Simulation summary

[rev-vdW-DF2] Dy(C5H5)2Cl in the solid state, chain structure, space group P212121, 4 formula units per primitive cell: density = 2.246 g/cm³, shortest lattice constant = 6.755 Å, middle lattice constant = 8.332 Å, longest lattice constant = 17.241 Å, lowest optical phonon wavenumber at Γ = 26 cm-1
[PBEsol] Sc2Al in P63/mmc, randomly placed Al atoms on Sc sites, 5.9 per 100 lattice sites, or 9% of the Sc sites: density = 3.11 g/cm³, volume change from the perfect crystal with as many sites (uncertain by 0.5 points or more) = -2.0 %
[PBEsol] Mo in Im-3m, Ga randomly substituted for Mo, concentration of 3.0 per 100 host sites: density = 10.4 g/cm³, volume change from the perfect crystal with as many sites (uncertain by 0.5 points or more) = -0.2 %
[PBEsol] RuAl in Pm-3m, B atoms randomly occupying interstitial sites, concentration of 2.8 per 100 host sites: density = 7.92 g/cm³, volume change from the perfect crystal with as many sites (uncertain by 0.5 points or more) = 2.3 %
[PBEsol] structurally amorphous Ni60Al15N25, melt-quenched, ferromagnetic initial moments (remark: some light atoms bonded to each other; a learned potential made the glass): density = 6.76 g/cm³
[r²SCAN+rVV10] tetragonal P42/nmc Hf0.5Zr0.5O2 with Ti substituting 12.5% of the cations, +2% biaxial strain relative to the polar phase's (111) plane, lowest-energy orientation for this phase, one Hf14Zr14Ti4O64 SQS cell (remark: the tetragonal cell is distorted, and is tetragonal only on average): density = 7.703 g/cm³, effective polar phonon frequency = 209 cm-1
[r²SCAN+rVV10] tetragonal (P42/nmc) Hf0.5Zr0.5O2 with N on 3.12% of the anion sites and F on 3.12% of the anion sites, stress-free, one quasi-random Hf16Zr16O60N2F2 cell (remark: the tetragonal cell is distorted, and is tetragonal only on average): density = 8.240 g/cm³, effective polar phonon frequency = 227 cm-1
[r²SCAN+rVV10] wurtzite GaN alloyed with Ca and Si at 8.33% and 8.33% of the cation sites, respectively, (0001) thin film under 0% biaxial strain, one quasirandom Ga40Ca4Si4N48 supercell: density = 5.587 g/cm³, effective polar phonon frequency (perpendicular to c) = 534 cm-1, effective polar phonon frequency (along c) = 517 cm-1